Simulation summary

## Hf2Co12Si7 (space group P-6)
r²SCAN results
net spin magnetic moment including spin–orbit interaction: 5.37 μB per formula unit

## Ca2Pd2Au (space group C2/c)
r²SCAN results
worst-axis ρ0λ: 26.8 ×10⁻¹⁶ Ω m²